Simulation summary

orthorhombic Mg3ZnIn2 (Amm2) was studied in PET-MAD-S 1.6 (machine-learned potential), where its energy of mixing from MgIn and MgZn in the P-6m2 structure equals 0.292 meV/atom.